DFT results

Within DFT-PBEsol, TiFeSi2 [Fm-3m] (on the lattice of MnFeSi2) is found to have a bulk modulus of 339 GPa.